Crystal, Space group, Case, Functional, Result
NiTe2Zr, #156, (01-13) surface plane, "learned potential, on a structure that it relaxed and DFT didn't", "E_ads of CO (MLIP energy and geometry, no DFT relaxation) -0.92 eV"
CdGeIn10Se6Te12, #1, -, r2SCAN+rVV10, formation energy per atom -0.44 eV atom⁻¹
actinium oxychloride (AcOCl), #129, oxygen monovacancy, the study of a defect in DD-RSH-CAM (with r2SCAN's lattice and size correction), EC − ED of the anion vacancy (DD-RSH-CAM) 1.79 eV; deepest defect level from the nearest band edge (DD-RSH-CAM) 3.06 eV
CaMg2Zr3N6, Fddd, -, DFT-r2SCAN, modulus of rigidity 136 GPa; Young's modulus 330 GPa